Calculated properties

Crystal; Symmetry; Functional; Result
CaPd4AuSn2; No. 166; r²SCAN; "Ca 3d PDOS at E_F (states/eV/Ca atom) 0.23; Pd 4d PDOS at E_F (states/eV/Pd atom) 0.23; Au 5d PDOS at E_F (states/eV/Au atom) 0.11; Sn 5s PDOS at E_F (states/eV/Sn atom) 0.096; Sn 5p PDOS at E_F (states/eV/Sn atom) 0.46"
YAg4Ga2; No. 65; r²SCAN; "mean Bader charge on yttrium atoms 1.71 e; mean Bader charge on silver atoms -0.26 e; mean Bader charge on gallium atoms -0.33 e"